r²SCAN predicts that Al3RhS6 (R-3, no. 148) has a hole mass (in the ab plane) of 2.5 m_e and a hole mass (along c) of 3.5 m_e.